Simulation summary

DFT-r2SCAN gives Y2OTe2 [P-6m2] (remark: doubtful: it includes the strain energy of another functional's geometry) an enthalpy of formation of -2.15 eV atom⁻¹.
DFT (LDA) gives LaY3Sc4O12 [Pm] (remark: doubtful: it includes the strain energy of another functional's geometry) an enthalpy of formation of -3.91 eV atom⁻¹.
PW91 predicts that PtPI [P3m1, trigonal] (remark: doubtful: it includes the strain energy of another functional's geometry) has an enthalpy of formation of -0.11 eV atom⁻¹.
DFT-PBEsol predicts that Cd2SSe [P4/nmm] has an enthalpy of formation of -0.51 eV atom⁻¹.